ZnRb2Po2 in Ibam, #72, point defect Ga_{Zn}, 1 in every 6 substituted by SOGGA (remark: doubtful: the moment doesn't fit the electron count, so bands are partly filled on this k-mesh) → total magnetic moment per cell 0.889 μB, maximum local spin moment 0.157 μB
RbAuI4O12 in C2, Mo substituting for I (site 1 of 2), 1 in 8 by LDA → total magnetic moment per cell 1 μB, maximum local spin moment 0.359 μB
CrBiF6 in R-3, #148, point defect Cr_{i}^×, supercell of 32 atoms by HSE → total magnetic moment per cell 18 μB, maximum local spin moment 3.308 μB
wurtzite-stannite CdCu2SiS4, point defect Bi_{S} (site 1 of 3), 1 in every 16 substituted by vdW-DF-cx+U → total magnetic moment per cell 0.950 μB, maximum local spin moment 0.339 μB
Ga2Ca2O5 in Ima2, #46, point defect Ge_{O} (4-fold site), 1 in every 20 substituted by r²SCAN → total magnetic moment per cell 2 μB, maximum local spin moment 0.601 μB
Ga7P6Sb in R3m, #160, point defect Ga_{P}^× (site 2 of 6), supercell of 42 atoms by vdW-DF-C09 (remark: doubtful: the moment doesn't fit the electron count, so bands are partly filled on this k-mesh) → total magnetic moment per cell 0.558 μB, maximum local spin moment 0.104 μB
indium vanadate-V, point defect Ti_{In}, 1 in every 4 substituted by r²SCAN → total magnetic moment per cell 1 μB, maximum local spin moment 0.686 μB
VZn2O4 in Imma, #74, point defect Cu_{Zn} (6-fold site), 1 in every 8 substituted by BEEF-vdW → total magnetic moment per cell 3.012 μB, maximum local spin moment 0.903 μB
K2SCl6 in Fm-3m, neutral Cl vacancy, 36-atom cell by LDA → total magnetic moment per cell 1 μB, maximum local spin moment 0.505 μB
Cd3Mg2Te5 in Cm, #8, point defect Mn_{Cd} (site 1 of 3), 1 in every 9 substituted by GGA-PBEsol → total magnetic moment per cell 5.001 μB, maximum local spin moment 4.167 μB
Pt4TiSe5Te5 in P3m1, #156, point defect V_{Te}^× (site 3 of 5), supercell of 45 atoms by r²SCAN (remark: doubtful) → total magnetic moment per cell 0.382 μB
Bi2S2Se, point defect Bi_{S}^× in a sheet, supercell of 35 atoms by GGA-PBEsol → total magnetic moment per cell 0.994 μB, maximum local spin moment 0.238 μB